Simulation summary

Crystal & Symmetry & Case & Method & Remark & Result \\
\hline
amorphous HfO2 surface with F at an areal density of 6.7 atoms/nm² & - & surface O atom (bonded to Hf, and to W of the adsorbate; 2.6 Å below the adsorbate-free surface's top heavy atom) beside intact adsorbed WF6, surface concentration Γ = 0.84 nm⁻² & r2SCAN on r2SCAN+rVV10 geometries & one small patch, and a learned potential made the glass; the surface is metastable, as it has a lower form; a bond of the surface opens & Bader charge of O (ground state) -1.08 e; Bader charge of O (with the core hole, counting its charge) -0.69 e \\
monoclinic zirconium dioxide & P21/c, monoclinic & Nb substituting for Zr adjacent to an interstitial F atom, in the q = 0 charge state & DFT (r2SCAN) & - & Bader charge of O (one atom 3.3 Å from the defect's centre) -1.28 e; Bader charge of O (one atom 3.5 Å from the defect's centre) -1.31 e; Bader charge of O (one atom 3.6 Å from the defect's centre) -1.28 e; Bader charge of Zr (one atom 3.9 Å from the defect's centre) 2.67 e; Bader charge of O (one atom 3.9 Å from the defect's centre) -1.24 e; Bader charge of O (one atom 4.4 Å from the defect's centre) -1.27 e \\
bare hexagonal La2O3(0001) & - & surface O atom (bonded to 4 La; 0.7 Å below the adsorbate-free surface's top heavy atom) beside intact adsorbed acetylacetone (enol), coverage 0.83 per nm² & r2SCAN on r2SCAN+rVV10 geometries & at best metastable, as a reacted form is lower & Bader charge of O (ground state) -1.35 e \\
α-aluminum oxide & - & Ga substituting for Al adjacent to Ge substituting for Al, charge -1, atom: O with 2 Al at 1.81 to 1.83 Å, 1 Ga at 2.00 Å and 1 Ge at 2.30 Å, 2.0 Å from the defect & DFT (r2SCAN) & - & Bader charge of O (ground state) -1.54 e; change in the Bader charge of O (from the perfect crystal) 0.14 e \\
β-gallium(III) oxide & C2/m, monoclinic & Li substituting for Ga adjacent to Si substituting for Ga, charge -1, on the Ga site with 4 O at 1.84 to 1.87 Å and the Ga site with 6 O at 1.94 to 2.07 Å, atom: O with 1 Si at 1.68 Å and 2 Ga at 2.05 to 2.22 Å, 1.7 Å from the defect & DFT (r2SCAN) & - & Bader charge of O (ground state) -1.51 e; change in the Bader charge of O (from the perfect crystal) -0.20 e \\
(101) surface of α-cristobalite SiO2 with a single-silanol density of 4.9 nm⁻² & - & surface O atom (bonded to Si, and to Al of the adsorbate; 0.4 Å below the adsorbate-free surface's top heavy atom; one of 2 alike) beside the adsorbed product of the step O-H* + O-AlCl2* → (O)2AlCl* + HCl (earlier: AlCl3 monomer binds at O-H and loses Cl as HCl), surface concentration Γ = 0.61 nm⁻² & r2SCAN on r2SCAN+rVV10 geometries & the product may have lower forms & Bader charge of O (ground state) -1.62 e; Bader charge of O (with the core hole, counting its charge) -0.89 e; range of the initial-state O 1s shifts over the like atoms (highest less lowest) 0.07 eV \\
hydroxylated anatase TiO2(001), with 4.7 terminal OH per nm² & - & surface O atom (bonded to H and Ti, and to Zr of the adsorbate; donating an H bond to O; 0.1 Å below the adsorbate-free surface's top heavy atom) beside reacted Zr(NMe2)4 (turned into C8H26N4Zr (with H2 from the slab, on O)), coverage 0.78 per nm² & r2SCAN on r2SCAN+rVV10 geometries & the real surface's full reconstruction is left out; other products may be lower & Bader charge of O (ground state) -1.29 e; Bader charge of O (with the core hole, counting its charge) -0.83 e \\
monoclinic HfO2(001) between Ti3AlC(001) electrodes & - & O atom (bonded to 3 Hf at 2.01 to 2.22 Å; 2.5 Å from the defect's centre; 4.9 Å into the monoclinic HfO2(001) from the electrode's outer plane) at F on O's site (2.7 Å into the monoclinic HfO2(001) from the electrode's outer plane) in a stack & DFT (r2SCAN) & one small model of the interface; atoms move off their sites; the stack's own moments are left out & Bader charge of O (ground state) -1.33 e; gain of electrons on the atom with a core hole (in the bands within about 1 eV of the Fermi level) 0.00 \\
alpha-quartz GeO2 & P3121 & Hf on Ge's site next to P on Ge's site, charge +1 & DFT (r2SCAN) & - & Bader charge of O (one atom 2.9 Å from the defect's centre, the higher in value of 2 sorts there) -1.24 e; Bader charge of O (one atom 3.2 Å from the defect's centre) -1.25 e; Bader charge of Ge (one atom 3.4 Å from the defect's centre) 2.53 e; Bader charge of Ge (mean over 2 atoms 3.8 Å from the defect's centre) 2.52 e; Bader charge of Ge (one atom 4.1 Å from the defect's centre) 2.52 e; Bader charge of Ge (one atom 4.6 Å from the defect's centre) 2.54 e \\
rhombohedral LAO & - & F substituting for O adjacent to Sr substituting for La, charge 0, atom: O with 2 Al at 1.89 Å, 3 La at 2.57 to 2.76 Å and 1 Sr at 2.61 Å, 2.6 Å from the defect & DFT (r2SCAN) & - & Bader charge of O (ground state) -1.57 e; change in the Bader charge of O (from the perfect crystal) -0.02 e \\
bare AlN(10-10) & - & O atom (in C6O5W; bonded to C, and to Al of the surface; O-C 1.28 Å, O-surface Al 1.90 Å) of reacted W(CO)6 (split into C6O5W (on Al and N) and O (on Al)), coverage 1.08 per nm² & r2SCAN on r2SCAN+rVV10 geometries & other products may be lower & Bader charge of O (ground state) -1.35 e; Bader charge of O (with the core hole, counting its charge) -0.80 e; adsorbate's gain of Bader electrons with the core hole (which overstates the charge transfer) 0.31 \\